DFT results

formula & symmetry & case & method & remark & isolated-ledge energy per unit length extrapolated from vicinal surfaces with 5.6–15.2 Å wide terraces [meV/Å] \\
\hline
Pt & Fm$\bar{3}$m, cubic & close-packed B-type step (triangular microfacet) on the (111) surface, single-layer height, without reconstruction & LDA on rescaled PBEsol geometries & the same calculation in r2SCAN+rVV10 missed its lab check & 107.5 \\